formula  symmetry  system  functional  remark  result
HfSi3C2Ge2  #156  external pressure of 12 GPa  DFT-r2SCAN  -  density of states within about 0.2 eV of the Fermi level 0.375 states/eV per atom
VMnN  #109  ε_[100] = +1.5%, uniaxial  DFT-PBE  doubtful  density of states within about 0.2 eV of the Fermi level 0.535 states/eV per atom; spin polarisation near the Fermi level -30.04 %; largest spin moment on one atom 1.758 μB; energy relative to the unstrained cell 1.927 meV/atom; uniaxial stress, positive in tension 4.151 GPa
C15 CaIr2  #227  -  DFT-PBE  -  density of states within about 0.2 eV of the Fermi level 0.961 states/eV per atom
Ta2TiN3  P-6  -  DFT-PBEsol  -  density of states within about 0.2 eV of the Fermi level 0.243 states/eV per atom